| compound | symmetry | system | method | remark | ΔE relative to the P-1 ordered structure (80% unlike pairs) [meV per atom] |
|---|---|---|---|---|---|
| FeCo2NiPd | P-1 | P-1 order with 60% unlike pairs | WC | doubtful: it includes the strain energy of another functional's geometry | 8.480 |